DFT results

crystal  symmetry  system  method  3rd-order/2nd-order force ratio in percent for thermal displacements with classical statistics  percentage contribution of four-phonon processes to the scattering of heat-carrying phonons  off-diagonal contribution to lattice thermal conductivity in percent
Mg2InSbO6  R3  calculated at 300 K  r²SCAN  14  3  2
y-Y2Si2O7  -  calculated at 300 K  r²SCAN  13  4  5
VWSe2S2  P-6m2  calculated at 600 K  r2SCAN+rVV10  19  8  0.00
RbHf2Br9  P2/c  at 300 K  r2SCAN+rVV10  19  20  36
Sr2GdCu2RuO8  P4/mbm  at 300 K  r²SCAN  18  13  18
SrLaON  R3m  calculated at 300 K  r²SCAN  15  10  4
NaAg3HfSe4  P-43m  at 300 K  r2SCAN+rVV10  22  42  18
double perovskite Ba2CaTeO6  -  calculated at 600 K  r²SCAN  20  37  20
Fe3Al2Si3  P-1  calculated at 300 K  r²SCAN  12  3  4
BaMn2As2  I4/mmm  calculated at 600 K  r²SCAN  29  23  5
MgPdF6  R-3  calculated at 600 K  r²SCAN  23  16  10
Sr2PtN2  I4/mmm  calculated at 300 K  r²SCAN  21  10  1
Ca2SiO4  P21/c  at 600 K  r²SCAN  21  13  31
MnNb4O12  P1  calculated at 300 K  r2SCAN+U  14  6  9
PdSb2O6  P42/mnm  calculated at 300 K  r²SCAN  14  7  1
ZnSb2O4  P42/mbc  calculated at 300 K  r²SCAN  16  24  18